Crystal & Case & Functional & Remark & Result \\
\hline
SiCl$_2$(OSiH$_3$) + Cl⁺ + 2e⁻ channel in the electron ionization of gas-phase SiCl$_3$(OSiH$_3$) & - & ωB97M-V//ωB97X-D3(BJ) & not checked against measurements & E$_{th}$ (thermochemical, 0 K) 17.88 eV \\
AlMeCl2 adsorbed on hydroxylated α-Al2O3(0001), with 15.3 bridging OH per nm² & coverage 0.73 per nm², intact & r2SCAN+rVV10 & not checked against measurements; counts from the monomer, though the vapour can be largely dimers & adsorption energy, defined as E(adsorbate/surface) − E(surface) − E(free adsorbate) -2.27 eV \\
C$_6$H$_6$* → c-[CCHCHCHCHCH]* + H* step on the Mo(110) slab & - & rev-vdW-DF2 & not checked against measurements & reaction energy at infinite separation of the adsorbed species 0.11 eV \\
interstitial H in amorphous In-Ga oxide (In:Ga = 1:5) & 180-atom sample no. 6 & r2SCAN + transition-state theory & a learned potential made the glass; not checked against measurements & isotope ratio of diffusion coefficients D$_H$/D$_D$ at T = 100 °C 1.3; isotope ratio of diffusion coefficients D$_H$/D$_D$ at T = 200 °C 1.3; isotope ratio of diffusion coefficients D$_H$/D$_D$ at T = 300 °C 1.4; isotope ratio of diffusion coefficients D$_H$/D$_D$ at T = 400 °C 1.4 \\
4H-silicon carbide & Rh$_\text{i}$ defect, total spin moment of 0 μB in the +3 charge state and 1 μB in the +2 charge state & DD-r2SCAN & such values missed their lab check & full width at half maximum of the emission band at 0 K for electron capture at charge +3 0.35 eV \\
the bcc W(110) / about 10 Å of melt-quenched W2C / bcc W(110) junction & the lowest in energy of 3 small samples, listed from the bottom up, close-packed rows parallel & r²SCAN & a learned potential made the glass; the film has reacted with the leads & mean net Bader charge on interlayer W 0.64 e; mean net Bader charge on interlayer C -1.50 e \\
amorphous In-Ga-Zn-O (In:Ga:Zn = 1:3:6) & Zn atom (neighbours O at 1.96, 2.00, 2.12 and 2.16 Å; H at 1.72 Å; nearest metal Zn at 3.16 Å; 1.72 Å from the defect) at interstitial H (charge 0; as H on metal; nearest metals Zn at 1.7 Å, Zn at 1.7 Å, Ga at 2.5 Å, Zn at 2.9 Å and In at 3.4 Å) & HSE06 on r2SCAN geometries & a learned potential made the glass; the structure isn't a minimum in HSE06; the isotropic part lacks core polarization; this form is never the stable one in HSE06 & isotropic value of the ⁶⁷Zn hyperfine A tensor -15.8 MHz; smallest-magnitude principal component of the zinc-67 hyperfine interaction 2.5 MHz; principal ⁶⁷Zn hyperfine coupling constant of intermediate magnitude -21.1 MHz; largest-magnitude principal value of the ⁶⁷Zn hyperfine tensor -28.9 MHz \\
free-standing (101) slab of tetragonal (P42/nmc) HfO$_2$ with 5 cation layers & indexing cell: 3.6 × 3.6 × 5.2 Å, surface substitution: O → 2 F, count on each face: 1 per 45 Å² cell & LDA on r2SCAN+rVV10 geometries & not checked against measurements; it may have no barrier to the lower form; only metastable & specific surface energy (mean of both faces, relative to the crystal and free HF and H2O at 0 K) 0.54 J/m²; ΔE vs. bulk m-phase (P21/c) and free HF and H$_2$O at 0 K 265.4 meV per cation; E$_{sub}$ per substitution of 2 F for one O on the pristine slab, using HF and producing H$_2$O (negative when energetically favoured) -2.614 eV; absolute electrostatic potential energy difference between the vacuum regions on either side of the slab 0.00 eV \\